Calculated properties

With PBE+D3(BJ), we obtain for a freestanding sheet of Pt3Se4Te2 (space group P3m1, #156) (1-layer) (remark: doubtful) an E_vac − E_F of 4.73 eV.